First-principles data

- triclinic Bi30PbS8Se40Tc (space group P1): r2SCAN+rVV10 formation energy -0.4 eV/atom